Simulation summary

We ran vdW-DF on MnFe2Co4Ni5 (space group Pmmm, no. 47) and found that its density of states N(E) averaged over approximately EF ± 0.4 eV is 1.003 states/eV per atom, its spin polarization ratio near the Fermi energy is -18.59 % and its maximum local spin moment is 2.738 μ_B. When CaSm (space group R-3m, no. 166) is calculated with MACE-MPA-0 (machine-learned potential), the formation energy per atom is 0.10 eV/atom. We ran PBE+D3 on BiSbO4 (space group Cmmm, no. 65) (+1.6% [001] uniaxial strain) and found that its E(ε) − E(0) is 2.332 meV per atom and its applied uniaxial stress (σ > 0 for tension) is 3.107 GPa. When a two-dimensional (2D) nanosheet of WZrS4 (uniaxial ΔL/L0 = +1% along the in-plane direction orthogonal to a shortest lattice vector) is calculated with DFT (PBEsol), the density of states N(E) averaged over approximately EF ± 0.2 eV is 0.566 states/eV per atom.